{"formula": "short-circuited TaC(111)/wz-Ga0.67Sc0.33N(0001)/TaC(111) heterostructure with each electrode terminated by its C plane", "case": "8 cation planes thick, ordered alloy with zigzag chains of the rarer cation, rock-salt TaC strained to fit the film, abrupt single-domain model, at the interface that the polarization points away from", "xc": "r²SCAN+rVV10", "remark": "not checked against measurements", "2D density of N(film)···C(electrode) close contacts [per nm²]": 10.6, "shortest N(film)–C(electrode) distance [angstrom]": 1.43, "mean separation of film N and electrode C atoms in contact across the interface [angstrom]": 1.43, "2D density of Sc(film)···C(electrode) close contacts [per nm²]": 10.6, "shortest Sc(film)–C(electrode) distance [angstrom]": 2.36, "mean separation of film Sc and electrode C atoms in contact across the interface [angstrom]": 2.37}